Compound; Case; Theory; Remark; net Mo loading per cycle at T = 400 °C [atoms/nm²]
plasma-free (thermal) ALD of Mo on Mo(110) (dosing order: CpMo(NO)(CO)2, O3, H2); doses: 10 Pa for 2 s then 100 Pa for 10 s then 100 Pa for 10 s, with 5 s purges; a mean-field microkinetic model on rev-vdW-DF2 (worse than guessing on published processes); "this model missed its lab check; the model has no sink for the precursor's carbon, so any that stays limits growth; saturation is unsure, as dense layers rebuild the surface; by-products leave only because the model's crowding weakens their binding; self-limited growth; the cycles swing, perhaps falsely, and their mean is taken"; 1.8